Compound; Case; Theory; Remark; In 3d5/2 relative binding energy (substrate line set to zero) [eV]
OH-terminated amorphous InGaZnO₄ (6.9 OH nm⁻²); "In atom (in C2H7InNO; bonded to O and N, and to 2 O of the surface) of the adsorbed product of the step O-In(NMe2)2* + H2O → O-In(NMe2)(OH)* + HNMe2 (earlier: In(NMe2)3 monomer binds at O-H and loses NMe2 as HNMe2), coverage = 0.86/nm2"; PBEsol ΔSCF on r2SCAN+rVV10 geometries; "its lab check passed, but had no case like this; one small patch, and a learned potential made the glass; the surface is metastable, as it has a lower form; the product may have lower forms"; 0.92